Compound, Symmetry, Theory, Remark, Enthalpy of formation [eV/atom]
Pt₃NiSiGe₃, No. 6, DFT (PBEsol), -, -0.53
La₃Rh₃SnSb₂, No. 38, DFT (PBEsol), -, -0.97
Sc₃InO₆, No. 7, DFT (PBEsol), doubtful: it includes the strain energy of another functional's geometry, -3.07
MoSeTe, No. 8, DFT (PBE), doubtful: it includes the strain energy of another functional's geometry, -0.43